ωB97M-V/SMD//B3LYP-D4 gives the aqueous intermediate for Si-C bond scission in the low-k SiCOH cluster model Si(OH)$_{3}$-CH$_{3}$ by OH⁻ (4 further explicit waters, etchant at 1 mol/L, associative path; at this point: adduct) a Si-C Wiberg bond order (bond to the leaving group) of 0.76, an intrinsic atomic orbital partial charge on the central silicon atom of 1.76 e and a net atomic charge of the leaving C from IAO population analysis of -0.92 e.
ωB97M-V/SMD//B3LYP-D4 gives the first transition state in the aqueous cleavage of the Si-C bond of SiH-CH2 at a corner of the cage Si4(CH2)6, whose other corners bear H (a cluster model of SiC) by water (3 further explicit waters, in pure water, associative path; at this point: Si-O forms and 2 H transfers) a Si-C Wiberg bond order (bond to the leaving group) of 0.76, an intrinsic atomic orbital partial charge on the central silicon atom of 1.28 e, a net atomic charge of the leaving C from IAO population analysis of -1.08 e and a Wiberg bond order (WBO) of the forming silicon–oxygen bond of 0.54.